Simulation summary

| compound | space group | system | functional | remark | isotropic part of the ⁹³Nb hyperfine tensor [MHz] |
|---|---|---|---|---|---|
| monoclinic ZrO2 | P21/c | Nb on Zr's site next to interstitial O, charge -2, spin 1/2, about C1 symmetry, nucleus: Nb with 8 O at 2.04 to 2.39 Å, part of the defect and with the most spin | PBEsol on HSE06 geometries | transition-metal guests' couplings missed their lab check; much of the isotropic part may be the PAW potential's error; the PAW potential put a test molecule's isotropic part far off; the orbital term is left out, and may be large | -136 |
| monoclinic HfO2 | P21/c | Ca on Hf's site next to Nb on Hf's site, charge -2, spin 1/2, about C1 symmetry, nucleus: Nb with 7 O at 1.95 to 2.27 Å, part of the defect and with the most spin | DD-PBE0 on HSE06 geometries | transition-metal guests' couplings missed their lab check; much of the isotropic part may be the PAW potential's error; the PAW potential put a test molecule's isotropic part far off; the orbital term is left out, and may be large | -250 |